[LAK on r²SCAN geometries] GaAlAs2 (P-4m2) with Se on 1.56% of the As sites (3.4×10²⁰ cm⁻³), ordered alloy, periodic array of neutral dopants, at the undoped r2SCAN lattice, no spin-orbit coupling (remark: not checked against measurements): EF relative to the CB edge (undoped host, rigid bands, equal number of added electrons) = 0.314 eV, rigid-band DOS at EF of the host at the same n-type carrier concentration = 3.6e+21 per eV per cm³
[HSE06 on r²SCAN geometries] As-doped ZnO (P63mc, 2.78% of Zn sites substituted, 1.2×10²¹ cm⁻³), periodic neutral dopants, r2SCAN lattice of the undoped material, dopant site symmetry m, SOC not included (remark: not checked against measurements; another form is close in energy, and other methods may prefer it): penetration of the Fermi level into the conduction band of the impurity-free host with as many electrons in a uniform positive background = 1.214 eV
[TASK on r²SCAN geometries] BP:Ge (F-43m, [Ge] = 1.3×10²¹ cm⁻³, 3.12% of the B sublattice), periodic charge-neutral doping, pristine r2SCAN lattice constants, SOC not included (remark: not checked against measurements): penetration of the Fermi level into the conduction band of the impurity-free host with as many electrons in a uniform positive background = 0.318 eV
[r²SCAN] GaP:Te (F-43m, [Te] = 1.5×10²¹ cm⁻³, 6.25% of the P sublattice), periodic charge-neutral doping, pristine r2SCAN lattice constants, SOC not included (remark: not checked against measurements; the sampled k-points may miss some valleys): penetration of the Fermi level into the conduction band of the impurity-free host with as many electrons in a uniform positive background = 0.313 eV